DFT-PBEsol predicts that Zr4HfO10 (space group Immm) has a formation energy of -3.48 eV per atom.